Q: What does r2SCAN+rVV10 give for the band of the Al-O stretch of OH bonded to Al (mixed with the motion of the slab's own bonds; the lower in wavenumber of 2 such; 8 modes per cell) on AlN(0001), with OH on three in four of the top Al atoms and H2O on the rest (1.0 nm² cell) (remark: the slab has an unscreened polarization field; noisy force constants)?
A: The Cartesian spring constant between the bonded atoms along the internuclear axis is 16.3 eV/Å².

Q: What does r2SCAN+rVV10 give for the band of the antisymmetric Zn-O stretch of O bonded to Al and two Zn (one mode per cell) at the reacting site after the step O-AlCl2* + H2O → O-AlCl(OH)* + HCl (earlier: AlCl3 monomer binds at O-H and loses Cl as HCl) on a-InGaZnO4 (6.9 OH/nm²) (in-plane cell area of 1.2 nm²) (remark: one small patch, and a learned potential made the glass; noisy force constants; the product may have lower forms)?
A: The Cartesian spring constant between the bonded atoms along the internuclear axis is 7.5 eV/Å².